[LAK] Y6AlGaSe4 (C2/m), +1.5% biaxial strain in the (001) plane: density of states within about 0.4 eV of the Fermi energy = 0.227 states/eV per atom